Crystal	Symmetry	Method	Lowest optical phonon at the zone centre (negative if imaginary) [cm⁻¹]
Ti₄AgAl₅	No. 123	PET-MAD-S 1.6 (machine-learned potential)	62.08
Ni₅GaSe₂	No. 139	rVV10	78.70
Zn₆Se₅Te	No. 157	Stillinger-Weber (force field)	79.81
HfZr5In4	P4/mmm	DFT-PBEsol	42.61
Mg₂Ir₃Zn₆	No. 12	DFT-PBEsol	57.47
Ta₂NbC₃	No. 164	PET-OMAD-S (machine-learned potential)	87.26
Hf2Zr2S7Se	Cm	PET-OMAD-S+D3(BJ) (machine-learned potential)	52.14
Y₆In₃O₂	No. 139	DFT-PBEsol	47.45
ordered W₀.₅Mo₀.₅SSe	No. 10	PET-MAD-S 1.6+D3(BJ) (machine-learned potential)	18.95
V₂PdAgS₄	No. 164	DFT-PBEsol	41.29
CaPdZn₂Ge	No. 44	PET-OMAD-S (machine-learned potential)	64.72
ordered AlP₀.₂₅As₀.₂₅Sb₀.₅	No. 8	DFT-PBEsol	51.36